Crystal, Case, Method, Remark, Result
parallel bilayer of WSi2N4 on MoSi2N4 in AbBcBbA AbBcBbA stacking, "atomic planes listed from the bottom, A/B/C for anions, layers strained to share one in-plane unit cell", optB86b-vdW, not checked against measurements; sensitive to the choice of valence shells, energy relative to AbBcBbA BcCaCcB stacking 58.44 meV per unit cell; interlayer distance between facing atomic planes 3.464 Å
parallel bilayer of WSi2N4 in AbBcBbA AbBcBbA stacking, "stacking listed bottom to top, anions in uppercase", HSE06-D3(BJ) on r²SCAN+rVV10 geometries, "not checked against measurements; sensitive to the layer spacing, which this method didn't relax", energy relative to AbBcBbA BcCaCcB stacking 92.59 meV per unit cell